Computed values

Crystal & Space group & Case & Functional & Remark & Result \\
\hline
SrPtZnAs2 & I-4m2 & - & PET-MAD-S 1.6 (machine-learned potential) & - & formation energy -0.70 eV/atom \\
Ba₂LaTaO₆ & R-3 & ε_[1-100] = +0.75%, uniaxial & BEEF-vdW & - & volume 16.6 Å³/atom \\
InMgTiCl6 & P312 & - & PBEsol & - & lowest optical phonon at the zone centre (negative if imaginary) 44.88 cm⁻¹ \\
C₁₄H₈Se₂ & P2₁/c & - & r2SCAN+rVV10 & - & hole mass (harmonic mean over directions) 3.383 m_e \\
V₄Mo₃ & R-3m & - & SG4 & - & density of states within about 0.2 eV of the Fermi level 0.883 states/eV per atom \\
Rb₂Se₅ & C2/m & - & MGGAC & doubtful & hole mass (harmonic mean over directions) 0.649 m_e \\
CsReCl₆ & R-3m & at a pressure of 3 GPa & r²SCAN & - & lattice constant a 6.508 Å; lattice constant c 17.55 Å; density 4.116 g/cm³; mean distance to the nearest neighbour 2.468 Å; shortest distance from Cl to its first shell of neighbours 2.303 Å; longest distance from Cl to its first shell of neighbours 2.303 Å \\
SnGe14Si & P3m1 & - & PBEsol & - & formation energy 0.03 eV/atom \\
CaAgAs & P-6m2 & - & PBEsol & - & formation energy -0.74 eV/atom \\
MnTiSb2 & P-3m1 & - & r²SCAN & - & elastic constant C12 48.45 GPa; elastic constant C13 53.47 GPa; elastic constant C33 109.1 GPa; elastic constant C44 70.70 GPa; largest spin moment on one atom 4.020 μB; Poisson's ratio (Hill average) 0.249 \\
tetragonal SrMoO₄ & - & at a pressure of 4 GPa & PBEsol & - & mean electron effective mass 2.43 m_e \\
HfTiGe & P4/nmm & on the lattice of HfTiSi & SCAN+rVV10 & - & density of states within about 0.2 eV of the Fermi level 0.737 states/eV per atom \\
Pd₄Cu₃Ga & Pmmm & - & rMS-RPBEl & doubtful: it includes the strain energy of another functional's geometry & energy relative to the I4/mmm order 13.72 meV/atom \\
Mg₂MoO₅ & Cmcm & at a pressure of 15 GPa & PBEsol & - & volume 10.7 Å³/atom \\
VFe4AlSi2 & R-3m & R-3m order with 100% unlike pairs & vdW-DF2 & - & calculated band gap 0.38 eV \\
Mg₅Sn₂ & C2/m & - & GAM & - & calculated band gap 0.00 eV \\
MgY₂Cu₂ & P4/mbm & - & HSE06 & - & density of states within about 0.2 eV of the Fermi level 0.914 states/eV per atom \\
HfIrNi & Cmcm & - & r²SCAN & - & elastic Debye temperature 289.2 K \\
AuInS2 & P42/m & - & PBEsol & doubtful: it relaxed to a cell whose proportions differ from the given one's by over 8% & mean electron effective mass 0.90 m_e \\
WRu₃CoSi₅ & P4mm & -2.4% isotropic strain within the (001) plane & r2SCAN+rVV10 & - & density of states within about 0.2 eV of the Fermi level 0.434 states/eV per atom; energy relative to the unstrained cell 20.96 meV/atom; mean in-plane stress, positive in tension -12.10 GPa \\
TiPt₂Se₆ & C2/m & - & LDA & - & density of states within about 0.2 eV of the Fermi level 0.320 states/eV per atom \\
Ba₂Pt₂Au₂BiAsSn₂ & Pm & - & MACE-MPA-0 (machine-learned potential) & - & volume 25.7 Å³/atom \\
Ag₂CrS₂F & P-3m1 & tetrahedral spin order & PBEsol & - & net magnetic moment 0.00 μB/atom \\
Cd₃SnSeTe₃ & R3m & - & r²SCAN & - & calculated band gap 0.00 eV \\